First-principles data

interstitial F at the metastable form of the coincidence interface of Si-terminated NiSi2(111) with O-terminated α-quartz SiO2(0001) (most stable solute position, Γ = 1/0.88 atoms/nm², 7:4 interface supercell, twisted by 19.1°, SiO2 lattice strained 2.4% and 2.4%) was studied in r2SCAN meta-GGA (remark: an idealized interface, with no sites tried inside the SiO2; the partner has distorted; the clean interface may be only metastable), where its distance between the fluorine solute and its closest silicon neighbor equals 1.62 angstrom, its Bader charge on the F solute atom equals -0.90 e and its Voronoi cell volume of the F solute equals 21.5 Å3.